r²SCAN gives Ga2Au4Ag3 (C2/m) a lightness in the CIE L*a*b* color space of 89, a CIE a* of 2, a color parameter b* of 9 and a metric chroma C*_ab of 9.